Computed values

Crystal, Symmetry, System, Theory, Remark, Result
CoPt6Ni5, Cmmm, -, r²SCAN, -, density of states within about 0.4 eV of the Fermi energy 0.970 states/eV per atom; degree of spin polarisation around EF -61.06 %; largest on-site spin moment 2.230 μB
monoclinic SrTaF7, "P2_1/m, No. 11", "(010) face, slab thickness = 14.4 Å", r2SCAN+rVV10+SOC, -, surface energy γ 0.4 J/m^2
chalcopyrite magnesium silicon phosphide, "I-42d, No. 122", "yttrium-on-magnesium substitution (Y_Mg), 1/10 substitution", DD-RSH-CAM, -, theoretical HOMO-LUMO gap 0.000 eV
hexagonal TiCrAs, "P-62m, No. 189", "neutral chromium antisite on the arsenic site (Cr_As) (next to 3 Cr and 6 Ti), 27 atoms/cell", LDA, -, density of states within about 0.4 eV of the Fermi energy 0.692 states/eV per atom
In3GaAl4SbAs7, Pm, -, r²SCAN, -, hole effective mass (harmonic mean over directions) 0.164 mₑ; formation energy referenced to the Pm phases of In3GaAl4Sb8 and In3GaAl4As8 24.77 meV atom⁻¹
Y5SnSe4, I4/m, "(100) surface, 18.3 Å film", r²SCAN, -, surface energy γ 0.8 J/m^2
cubic Al4P3N, "Pm-3m, No. 221", -, r²SCAN, -, density of states within about 0.4 eV of the Fermi energy 0.213 states/eV per atom
rhombohedral RhPd4, "R-3m, No. 166", -, PBEsol, -, density of states within about 0.2 eV of the Fermi energy 1.932 states/eV per atom; VRH shear modulus G 72.28 GPa; Hill Young's modulus EH 195.5 GPa; elastic tensor component C11 333.1 GPa; elastic tensor component C12 175.3 GPa; elastic tensor component C13 154.1 GPa
rhombohedral Ni2CuAl2, "R3m, No. 160", "neutral copper vacancy (V_Cu), 35 atoms/cell", BEEF-vdW, -, density of states within about 0.4 eV of the Fermi energy 0.561 states/eV per atom
MnNi2, -, "(001) film, ~11 Å thick ({100} of the parent cubic lattice), outermost Mn replaced by Co", HSE06, doubtful, density of states within about 0.2 eV of the Fermi energy 0.227 states/eV per atom
tetragonal YZrGe, "I4/mmm, No. 139", -, r2SCAN+SOC, -, heat of formation -0.8 eV atom⁻¹
CuAlSeTe, I212121, -, HSE06, -, heat of formation -0.6 eV atom⁻¹